We ran RPBE-D3//r2SCAN+rVV10 on Mo(C6H6)2 adsorbed on α-cristobalite SiO2(101) with 4.9 single silanols per nm² (coverage 0.61 per nm², intact) (remark: the same calculation in r2SCAN+rVV10 missed its lab check) and found that its binding energy to the surface (negative if bound) is -0.76 eV.